Simulation summary

a-Dy₀.₉Si₀.₁O₁.₃₃N₀.₁₅ gate dielectric on 4H-SiC | r²SCAN with hybrid band edges (remark: a learned potential made the glass; this method failed a lab check: barrier for electrons; 4f levels left out) | conduction-band offset ΔEc (insulator minus the semiconductor): 0.303 eV
diamond(111)–Ir₂P interface | r²SCAN with HSE06 band edges (remark: this method failed its lab check) | Schottky barrier Φn: 4.43 eV | Schottky barrier Φp: 0.86 eV
I-42d ZnGeAs2(100) on F-43m AlAs(100), fit 2 | r²SCAN+rVV10 | work of separation (WoS): 2.27 J/m2 | minimum atom–atom separation across the interface: 2.43 angstrom | interface dipole: -0.43 eV
monoclinic Ta₆S(001) on a hexagonal Pt₂B(0001) substrate | r²SCAN+rVV10 | work of interfacial separation: 5.59 J/m2 | closest atomic contact across the interface: 2.66 angstrom | contact potential difference Φ(film) − Φ(substrate): -1.74 eV
RuAl(110) on ZrN(001) (rock salt structure) | r²SCAN+rVV10 | work of separation (WoS): 2.96 J/m2 | adhesion work (no more than twice the surface energy of the metal): 2.96 J/m2 | Young–Dupré contact angle: 84 ° | interfacial separation: 2.41 angstrom
largely disordered LuMo/a-Al₂O₃ interface, with 7 O/nm² at the interface | r2SCAN (remark: a learned potential made the glass; this method failed its lab check) | effective work function: 3.294 eV
Ga₂AsP(001)–Tb interface | r2SCAN | interface energy: -3.96 J/m2
Mg(0001) on Pb-terminated PbTiO₃(100) (tetragonal perovskite structure) | r²SCAN+rVV10 | interfacial separation: 2.47 angstrom
body-centered cubic Li(100)/trigonal Ge₂As₂Te₅(0001) | r²SCAN+rVV10 with HSE06 band edges (remark: this method failed a lab check: a barrier's change between two metals on one substrate) | Schottky barrier Φn: 0.10 eV | Schottky barrier Φp: 0.35 eV
C15 PrPt₂(111) on a triclinic Mg₂V₂O₇(001) substrate | r²SCAN+rVV10 (remark: this method failed a lab check: work of separation) | work of interfacial separation: 2.27 J/m2
a-Ga₀.₉B₀.₁O₁.₅ gate dielectric on 4H-SiC | r²SCAN with hybrid band edges (remark: a learned potential made the glass; this method failed a lab check: barrier for electrons) | conduction-band offset ΔEc (insulator minus the semiconductor): -0.779 eV
Pmmn CuTe(001) on Cmc21 Bi2SiO5(100) | r²SCAN+rVV10 | closest atomic contact across the interface: 3.31 angstrom | interface dipole: -0.21 eV